DFT results

rhombohedral CaCl6GeNa2 (space group R3), at 2 GPa by PBEsol => cell volume per atom 24 Å^3/atom
hexagonal zirconium selenide ZrSe (space group P63mc) by RPA@r2SCAN (remark: doubtful: it includes the strain energy of another functional's geometry) => E − E(P-6m2) 619.8 meV/atom
rhombohedral Ca-Ru-Pt compound Ca2RuPt3 (space group R-3m) by PBEsol => cell volume per atom 18 Å^3/atom
cubic Ca-Y-Ir compound CaYIr4 (space group F-43m), +1% biaxial strain in the (001) plane by PET-OMat-S (machine-learned potential) => frequency of the lowest Γ-point optical mode (negative values denote imaginary frequencies) 47.91 cm⁻¹
rhombohedral Al3BInSb5 (space group R3m) by PBEsol => formation energy per atom 0.1 eV atom⁻¹
tetragonal ordered Al3Mo0.5W0.5Co2 (space group I4/mmm) by PBEsol => theoretical VBM–CBM gap 0.0 eV
Ge3H12GaN (space group R3m) by r2SCAN+D3(BJ) => formation energy per atom 0.1 eV atom⁻¹
monoclinic ordered Ga0.25Al0.75As0.5P0.25Sb0.25 (space group Pm), -0.5% biaxial strain in the (001) plane by HSE06 (remark: without LO-TO splitting) => top zone-centre optical mode 415 cm⁻¹